DFT results

Within HSE06 + Boltzmann transport with a constant mean free path, fcc lanthanum (Fm-3m, No. 225) (structure optimized with r2SCAN) (remark: the same calculation in r2SCAN missed its lab check; the structure isn't fully relaxed; the lattice has imaginary phonons at 295 K in one or more functionals) is found to have an ordinary R_H at 295 K (low-field limit, negative if electron-like) of 0.533 ×10⁻¹⁰ m³/C.

1T-cobalt ditelluride was studied in PBEsol + Boltzmann transport with electron-phonon scattering (remark: the same calculation in r2SCAN missed its lab check on Hall coefficients for a constant mean free path; without dispersion, so weakly bound layers or chains may lie too far apart; so anisotropic that a polycrystal's value can lie far from the mean), where its ordinary low-field Hall coefficient R_H for B ∥ a at 295 K (negative for electrons) equals 0.448 ×10⁻¹⁰ m³/C, its low-field ordinary Hall coeff. (295 K, B ∥ c, n-type negative) equals 1.16 ×10⁻¹⁰ m³/C, its orientationally averaged weak-field ordinary Hall coefficient at 295 K equals 0.683 ×10⁻¹⁰ m³/C and its phonon-limited Hall mobility at 295 K from direction-averaged transport coefficients equals 3.0 cm²/(V s).

ScNiGe (Pnma) (r2SCAN structure, axes b < a < c) was studied in PBEsol + Boltzmann transport with a constant mean free path (remark: the same calculation in r2SCAN missed its lab check; so anisotropic that a polycrystal's value can lie far from the mean), where its ordinary low-field Hall coefficient R_H for B ∥ a at 295 K (negative for electrons) equals 3.59 ×10⁻¹⁰ m³/C, its ordinary low-field Hall coefficient R_H for B ∥ b at 295 K (negative for electrons) equals 2.43 ×10⁻¹⁰ m³/C, its low-field ordinary Hall coeff. (295 K, B ∥ c, n-type negative) equals 2.25 ×10⁻¹⁰ m³/C and its orientationally averaged weak-field ordinary Hall coefficient at 295 K equals 2.76 ×10⁻¹⁰ m³/C.

Within r2SCAN + Boltzmann transport with a constant relaxation time, CoIn3 (P42/mnm) (r2SCAN structure) (remark: this method missed its lab check on Hall coefficients for a constant mean free path; the mean Hall coefficient's sign depends on the scattering that is assumed) is found to have an ordinary low-field Hall coefficient R_H for B ∥ a at 295 K (negative for electrons) of -0.001 ×10⁻¹⁰ m³/C, a low-field ordinary Hall coeff. (295 K, B ∥ c, n-type negative) of -13.4 ×10⁻¹⁰ m³/C and an orientationally averaged weak-field ordinary Hall coefficient at 295 K of -4.48 ×10⁻¹⁰ m³/C.